Simulation summary

* tetragonal PtLiH$_{2}$ (P4/mmm, no. 123), element: H: r2SCAN, harmonic 1D u$_{rms}$(H) at 298 K (r2SCAN) 0.173 Å